Simulation summary

Within DFT-HSE06, rhombohedral CsRb2InCl6 [R3] is found to have a calculated energy band gap of 5.20 eV.
Within DFT-PBEsol, ScNiAs [F-43m] is found to have an atomic volume of 15.9 Å^3/atom.
Within HISS, Al2TeSeAt2 [P-1] is found to have a calculated energy band gap of 2.30 eV.
tetragonal LaMnSi [P4/nmm] (lattice fixed to that of LaMnGe) was studied in PBEsol+SOC, where its net magnetic moment μ equals 0.57 μB per atom. In experiments on unstrained LaMnSi (PbFCl type, P4/nmm), the saturation moment per atom is 0.08 μB.
Within DFT-HSE06, MoAu8 [I4/mmm] is found to have a density of electronic states g(E) within roughly 0.2 eV on either side of the Fermi level of 0.288 states/eV per atom, a spin polarization near EF of -6.32 % and a maximum local spin moment of 3.128 μB.
rhombohedral Mg3CdSe2Te2 [R3m] was studied in DFT-PBEsol, where its softest optical mode frequency at q = 0 (negative if unstable) equals 28.06 cm⁻¹.
Within MGGAC, rhombohedral SrMgTe2 [R-3m] is found to have an electron effective mass of 0.39 m0.
Within PET-MAD-S 1.6 (machine-learned potential), monoclinic Cu2CdSnSeSTe2 [Cm] is found to have a softest optical mode frequency at q = 0 (negative if unstable) of 45.87 cm⁻¹.
hexagonal Na2AgAuTe2 [P-6m2] was studied in DFT-PBEsol, where its atomic volume equals 25.9 Å^3/atom.
Within PBEsol+DMFT, tetragonal TaFeNi2 [I4/mmm] is found to have a max. long-lived d moment (PM state) of 1.222 μB, a highest instantaneous on-site magnetic moment of the d electrons of 2.033 μB and a mass enhancement factor of 2.363.
tetragonal Mg3Sc2Os [P4/mmm] was studied in SevenNet-0 (machine-learned potential) (remark: without LO-TO splitting), where its ω_max(Γ) equals 243 cm⁻¹.
rhombohedral BaAlGaB2O7 [R3] was studied in HSE06+BSE, where its Eb^exc of the direct-exciton ground state equals 1.353 eV, its lowest bright exciton energy equals 4.805 eV and its RI at 589 nm (incl. excitons) equals 1.669.
Within DFT-r2SCAN, monoclinic Pb2CaMoO6 [C2/m] is found to have an atomic volume of 14.2 Å^3/atom.
triclinic Cd3Hg3S2Se4 [P1] was studied in GAM, where its formation energy from the elements equals -0.29 eV/atom.
monoclinic Ta2NbMo5 [C2/m] was studied in DFT-r2SCAN, where its room-temperature resistivity equals 5.5 μΩ cm.
cubic HfOsIrAl [F-43m] was studied in DFT-r2SCAN, where its D_calc equals 15.91 g/cm³, its average distance from each atom to its closest neighbor equals 2.711 Å, its lattice parameter a equals 6.261 Å and its average distance from the Hf site to its 8 nearest neighbors equals 2.711 Å.